monoclinic Fe3NiAs8 (P2/m) | r2SCAN | Ni atomic magnetic moment μ(Ni) -0.06 Bohr magnetons
monoclinic Rb3Cr2US6 (C2/m) | r2SCAN | Cr atomic magnetic moment μ(Cr) 3.12 Bohr magnetons | U atomic magnetic moment μ(U) 2.19 Bohr magnetons
Na4PaNp3N8 (R-3m) | r2SCAN | Np atomic magnetic moment μ(Np) 2.00 Bohr magnetons
orthorhombic Ca3MnP3 (Imm2) | r2SCAN | Mn atomic magnetic moment μ(Mn) 3.49 Bohr magnetons